Simulation summary

formula, space group, theory, E_f [eV/atom]
Bi2I4O13, P212121, PBEsol, -0.68